| formula | space group | method | result |
|---|---|---|---|
| monoclinic Ga7BN8 | Cm | r2SCAN | mean Bader charge (Ga) 1.65 e; mean Bader charge (B) 2.17 e; mean Bader charge (N) -1.71 e |
| SrGa2Bi | P21/m | r2SCAN+rVV10 | mean Bader charge (Sr) 1.37 e; mean Bader charge (Ga) -0.31 e; mean Bader charge (Bi) -0.76 e |
| tetragonal intermetallic La3YAg4 | P4/mmm | r2SCAN | mean Bader basin volume (La) 25.0 Å³; mean Bader basin volume (Y) 17.3 Å³; mean Bader basin volume (Ag) 30.4 Å³ |
| tetragonal CuAmOSe | P4/nmm | r2SCAN | resistivity times mean free path along worst axis 111 ×10⁻¹⁶ Ω m²; spin polarisation of current 100 % |